Computed values

Within HSE06-D3(BJ)//r2SCAN+rVV10, dichlorobis(cyclopentadienyl)hafnium adsorbed on a full inhibitor layer of bis(dimethylamino)dimethylsilane (bound by SiMe2(NMe2)2 + H* → SiC4H12N* + C2H7N; 2.1 per nm²) on amorphous SiO2 with 4.1 OH/nm² (1.45 nm² cell) (remark: not checked against measurements; one patch of a glass that a learned potential made; the slab has a lower form) is found to have a molecular ΔE_ads (negative for binding) of -0.96 eV.